Simulation summary

PtAc₂ (Pnma) by r²SCAN => theoretical density 9.10 g/cm^3, cohesive energy per atom 5.11 eV per atom, N(EF) 0.72 per eV per atom
LiTiO2 (I41/amd) by GGA-PBE => theoretical density 4.10 g/cm^3, energy relative to competing phases -24 meV/atom, cohesive energy per atom 5.92 eV per atom, N(EF) 0.31 per eV per atom [experiment: LiTiO2 (Fm-3m): density = 3.8 g/cm³ (powder, cubic, disordered Li and Ti)]